Calculated properties

When Cs3KCd2Cl8 (P-3m1) is calculated with r2SCAN+rVV10, the nearest-neighbour Cd–Cl distance is 2.39 Å, the nearest-neighbour K–Cl distance is 2.93 Å and the nearest-neighbour Cs–Cl distance is 3.27 Å.

We ran r2SCAN meta-GGA on Cu4Hf3Si6 (I4/mmm, no. 139) and found that its spectral width of the hyperbolic regime is 0.00 eV and its average interband dielectric loss factor ε″ over the 800–2500 nm band is 38.

When CuHf4Ge4 (C2/m, no. 12) is calculated with r2SCAN meta-GGA, the electron occupation of the 5d subshell per hafnium atom is 3.2, the mean energy of the filled hafnium 5d states measured from the Fermi level is -2.47 eV, the electron occupation of the 3d subshell per copper atom is 9.7, the mean energy of the filled copper 3d states measured from the Fermi level is -3.65 eV, the electron occupation of the 4s subshell per germanium atom is 1.3 and the mean energy of the filled germanium 4s states measured from the Fermi level is -9.65 eV.

When Pt4NiY2Si3 (P-4m2, no. 115) is calculated with r2SCAN meta-GGA, the volume is 17.0 Å3/atom.

We ran r2SCAN meta-GGA on Zn4CaSr (Imm2, no. 44) and found that its interband contribution to ε2 at 0.5 eV is 75, its interband contribution to ε2 at 0.75 eV is 57, its interband contribution to ε2 at 1 eV is 31, its interband contribution to ε2 at 1.25 eV is 25, its interband contribution to ε2 at 1.5 eV is 18 and its interband contribution to ε2 at 2 eV is 21.

We ran r2SCAN+rVV10 on Np2MnRb3Te6 (C2/m, no. 12) and found that its volume is 36.6 Å3/atom.

When PtCuZn (Imm2) is calculated with r2SCAN meta-GGA, the real relative permittivity (n² − k²) at 633 nm is -6.6 and the dielectric loss factor ε″ at 633 nm wavelength is 17.

We ran r2SCAN+rVV10 on CmHCl2 (R3m, no. 160) and found that its mean atomic basin volume of curium from Bader analysis is 17.8 Å3, its average Bader volume of H is 6.9 Å3 and its average Bader volume of Cl is 28.8 Å3.

We ran r2SCAN+rVV10 on SeS2 (C2, no. 5) and found that its K0 is 16 GPa.

When PdFeZr2 (P4/mmm, no. 123) is calculated with r2SCAN meta-GGA, the magnetization M is 0.00 μ_B/atom.

We ran r2SCAN+rVV10 on K2BrCl8 (P-1, no. 2) and found that its ΔHf is -0.89 eV per atom.

When KIBr4 (I4/mcm, no. 140) is calculated with r2SCAN+rVV10, the effective mass of conduction electrons within the a–b plane is 0.95 m_0 and the electron effective mass along c is 0.33 m_0.

We ran r2SCAN+rVV10 shifted to the HSE06 gap on C30H34Co2N4O8 (P-1, no. 2) and found that its index of refraction at 40° to the b-axis for a wavelength of 589 nm is 1.61, its refractive index at 589 nm in a direction 27° from the a axis is 1.72 and its refractive index (589 nm, 44° from c) is 1.80.

We ran r2SCAN+rVV10 on GdKSe4 (P4/nbm, no. 125) and found that its mean Bader charge on potassium atoms is 0.81 e, its mean Bader charge on gadolinium atoms is 1.82 e and its mean Bader charge on selenium atoms is -0.66 e.

When C22H18N4O4 (P-1) is calculated with r2SCAN+rVV10, the C24 is 0.3 GPa, the C25 is 0.3 GPa, the C26 is 4.9 GPa, the C34 is 2.3 GPa, the C35 is -3.7 GPa and the C36 is 4.2 GPa.

We ran HSE06 hybrid DFT on Ta2O11Se2 (R-3m, no. 166) and found that its calculated Eg (direct) is 4.45 eV, its calculated SOC-corrected band gap is 4.38 eV and its calculated SOC-corrected minimum direct gap is 4.38 eV.